DFT results

formula  symmetry  system  functional  remark  surface formation energy [J m-2]
Cu3Al4  C2/m  (100) facet, t_film = 4.3 Å  r2SCAN  -  1.11
ordered Sc0.5In0.5N  P4/mmm  (110) facet, t_film = 6.8 Å  rev-vdW-DF2  doubtful: it includes the strain energy of another functional's geometry  1.16
rutile SnO2  P42/mnm  (100) surface, 9.6 Å film  PET-OMat-S+D3(BJ) (machine-learned potential)  -  1.44
NbSiC2  P63mc  (10-10) facet, t_film = 5.5 Å  PBEsol  doubtful: it includes the strain energy of another functional's geometry  1.91